Computed values

CoPt3Ni2 (space group Cmmm), (010) surface, 5.7 Å film; PBEsol+SOC; net magnetization: 0.74 μB/atom
BaSrCo4O6 (space group C2/m); LDA; net magnetization: 0.55 μB/atom
Nb3VSe8 (space group Imm2); HSE06+D3(BJ); net magnetization: 0.33 μB/atom
Co4PtNi8(001) (space group C2/m, no. 12), 10.2 Å thick; PBEsol; net magnetization: 0.99 μB/atom
MnAl2Ge, (001) film, about 8 Å thick (on the ordered crystal's own axes); BEEF-vdW; net magnetization: 0.13 μB/atom
Fe2Sb3(10-11) (space group R-3c, no. 167), 7.8 Å thick; HISS; net magnetization: 1.00 μB/atom
MnS2O6F2 (space group P-3); mTASK; net magnetization: 0.45 μB/atom
CaMnCl6 (space group C2, no. 5); HISS; net magnetization: 0.38 μB/atom
FeCo2Al3(101) (space group P4/mmm, no. 123), 8.0 Å thick; r²SCAN (remark: doubtful: the cells may be in different spin or electronic states, so their differences needn't come from the stated change); net magnetization: 0.38 μB/atom
Sr2Ru3O8(110) (space group C2/m, no. 12), 5.4 Å thick; PBEsol; net magnetization: 0.01 μB/atom
Cs4CrTe4(110) (space group I-42m, no. 121), 5.3 Å thick; PBEsol; net magnetization: 0.22 μB/atom
NaCl-type UN; HISS; net magnetization: 1.38 μB/atom
CuAsF5 (space group C2/c), sheet, 2 layers; HLE16 (remark: not the ground state); net magnetization: 0.00 μB/atom
ErSnGe (space group Cmcm, no. 63); r²SCAN; net magnetization: 0.98 μB/atom
MnFe3Ni2(001) (space group C2/m, no. 12), 5.2 Å thick; PBEsol; net magnetization: 2.21 μB/atom
HNiOCl(010) (space group R3m, no. 160), 4.9 Å thick; PBEsol; net magnetization: 0.50 μB/atom